gas-phase dissociative electron attachment e⁻ + YCl2(OtBu) → YCl(OtBu) + Cl⁻ by ωB97M-V//ωB97X-D3(BJ) (remark: not checked against measurements) -> thermodynamic threshold (T = 0 K) 1.78 eV
rhombohedral lanthanum aluminate (space group No. 167), S diffusing interstitially, path: the lowest for long-range travel along one line, charge +2 by r²SCAN (remark: rough, as the host's stress is far from linear; a rival form or path lies close; an unconfirmed saddle; not checked against measurements) -> lowest eigenvalue of the saddle-point elastic dipole tensor relative to the orientation-averaged ground state (positive for lattice expansion) 0.3 eV, intermediate principal value of the saddle-point elastic dipole tensor relative to the orientation-averaged ground state (positive = expansive) 2.3 eV, largest principal value of the saddle-point elastic dipole tensor relative to the orientationally averaged ground-state dipole tensor (positive for lattice expansion) 13.2 eV
aqueous oxidation of the Si-Sb bond of SiH2(OH)-SbH2 (a cluster model of antimony-doped silicon) by peracetic acid, 3 extra explicit H2O, [etchant] = 1 M, multistep oxidation pathway by LC-ωPBE-D3(BJ)/SMD//B3LYP-D4 (remark: this method missed its lab check) -> log10 of the per-bond transition state theory rate in s⁻¹ at 25 °C in 1 M etchant -4.0
aqueous WO2(OH)-OWO2OH + HF2⁻ reaction (W–O cleavage, WO3 cluster model), extra explicit waters: 3, etchant: 1 M, path: new group binds to the metal first by ωB97M-V/C-PCM//B3LYP-D4 (remark: this method missed its lab check; the change with temperature is unreliable; the metal has fewer neighbors than in many solids, so may react far more easily than its film; the metal may hold too few waters; ωB97M-V's barriers on metals are below measured ones; forms with a further bridge, which can be much lower, were left out) -> log10 of the per-bond transition state theory rate in s⁻¹ at 80 °C in 1 M etchant 4.5